InI in Cmcm, S substituting for I, 1 in 12 by DFT (LDA) => substitution energy E_sub 1.03 eV
Ta3HfC4 in No. 166, boron replacing carbon (BC) (next to 2 Hf and 4 Ta), +3% biaxial strain in the (111) plane, 1/16 doping by DFT-PBE => substitution energy E_sub 0.15 eV
Al5InN6 in No. 8, magnesium replacing aluminum (MgAl) (site 5 of 5), 1 of 15 replaced by DFT-r2SCAN => substitution energy E_sub 3.13 eV
antifluorite Mg2Si, silver replacing magnesium (AgMg), 1 of 32 replaced by MACE-MPA-0 (machine-learned potential) => substitution energy E_sub 0.26 eV